DFT results

freestanding (101)-oriented Hf0.5Zr0.5O2 thin film 4 cation layers thick, cut from the ferroelectric orthorhombic Pca2_1 phase, polar axis c, Hf and Zr in alternate planes, bare
functional: HSE06 on r2SCAN+rVV10 geometries
remark: not checked against measurements; it may have no barrier to the lower form; only metastable
vacuum level at the polarization's positive face minus that at its negative face: -1.00 eV